First-principles data

* bixbyite indium sesquioxide, pair made of a magnesium-for-indium substitution and a titanium-for-indium substitution, charge +1, spin 1/2, on the In site with 6 O at a mean 2.18 Å and the In site with 6 O at a mean 2.19 Å, about C1 symmetry, nucleus: Ti with 6 O at 1.93 to 2.06 Å, part of the defect, 1.93 Å from the atom with the most spin: DD-PBE0 on HSE06 geometries (remark: transition-metal guests' couplings missed their lab check; a lower, rearranged state exists; the orbital term is left out, and may be large) A_dip(⁴⁷Ti) (A∥ = A_iso + 2A_dip) -0.17 MHz